Task: estimate the r2SCAN+rVV10 result for CoEr6Br10 in No. 2 (remark: 4f levels left out).
Answer: theoretical band gap Eg 0.26 eV

Task: estimate the r2SCAN meta-GGA result for Co2Nb2BaAs4 in No. 53.
Answer: theoretical band gap Eg 0.00 eV